First-principles data

Interstitial Zn in C in Fd-3m (charge +2) was studied in r2SCAN + T-matrix (remark: not checked against measurements), where its resonant frequency of phonon–defect scattering equals 4.4 THz.